Simulation summary

* a free-standing (101) film of 8 cation layers cut from polar orthorhombic (Pca21) ZrO2, polar axis c, with 3 H2O taken up on each face and 1 × (H⁺ taken off on the positive face and H⁺ added on the negative face) per 37 Å² cell: r2SCAN+rVV10 (remark: not checked against measurements; sensitive to the arrangement of H; the k-mesh can miss a band edge) electron affinity χ of the positively poled surface, referenced to the bulk conduction band minimum 1.09 eV, Eea relative to the bulk conduction-band edge (negatively polarised face) 1.34 eV
* a free-standing (101) film of 8 cation layers cut from polar orthorhombic (Pca21) HfO2, polar axis c, with 3 H2O taken up on each face per 36 Å² cell: r2SCAN+rVV10 (remark: not checked against measurements; it may have no barrier to the lower form; sensitive to the arrangement of H; only metastable; the k-mesh can miss a band edge) electron affinity χ of the positively poled surface, referenced to the bulk conduction band minimum -0.49 eV, Eea relative to the bulk conduction-band edge (negatively polarised face) 2.61 eV
* free-standing (001) slab of monoclinic (P21/c) Hf0.5Zr0.5O2 with 6 cation layers, alternating Hf and Zr planes, 2×1 supercell, clean surfaces: one-shot HSE06 on r2SCAN+rVV10 orbitals and geometries (remark: not checked against measurements; the k-mesh can miss a band edge) electron affinity from the bulk band edge for the surface with the higher vacuum level 3.50 eV, EA (bulk band edge, lower-vacuum-level surface) 3.02 eV
* free-standing (001)-cut slab of Pbca TiO2 (brookite) containing 3 layers of metal atoms, hkl relative to a 9.2 Å × 5.4 Å × 5.1 Å cell, unpassivated: one-shot HSE06 on r2SCAN+rVV10 orbitals and geometries (remark: not checked against measurements; it may have no barrier to the lower form; one-shot gaps come out too wide in this compound; only metastable; the k-mesh can miss a band edge) Eea averaged over the two sides 3.72 eV, theoretical band-gap energy (counting any surface states) 3.89 eV
* free-standing α-Al2O3(0001) slab (corundum, R-3c) with 8 cation layers, indices referred to a 4.8 × 4.8 × 13.0 Å cell, in-plane lattice parameters optimized, as-cut areas used, clean surfaces: r2SCAN+rVV10 (remark: not checked against measurements; the k-mesh can miss a band edge) bulk-referenced electron affinity (average of the two surfaces) -0.21 eV
* unsupported (10-10) nanosheet of 8 cation layers taken from the wurtzite polymorph of ZnO (P6_3mc), nothing adsorbed on either face: one-shot HSE06 on r2SCAN+rVV10 orbitals and geometries (remark: not checked against measurements; the k-mesh can miss a band edge) bulk-referenced electron affinity (average of the two surfaces) 4.74 eV
* free-standing (101)-cut membrane of rutile-structured SnO2 (P42/mnm) comprising 6 cationic layers, surface substitution 3 O → 2 N, coverage 1 per 27 Å² on each side: one-shot HSE06 on r2SCAN+rVV10 orbitals and geometries (remark: not checked against measurements; a one-shot gap may be too wide; the k-mesh can miss a band edge) Eea averaged over the two sides 5.36 eV, theoretical band-gap energy (counting any surface states) 2.06 eV
* unsupported (0001) nanosheet of 3 cation layers taken from the wurtzite polymorph of AlN (P6_3mc), 2×2 cell, adsorbates: OH⁻ (positive face) and H⁺ (negative face), coverage 3 per 33 Å² on each face: r2SCAN+rVV10 (remark: not checked against measurements; sensitive to the arrangement of H; the k-mesh can miss a band edge) electron affinity χ of the positively poled surface, referenced to the bulk conduction band minimum 0.56 eV, Eea relative to the bulk conduction-band edge (negatively polarised face) -0.28 eV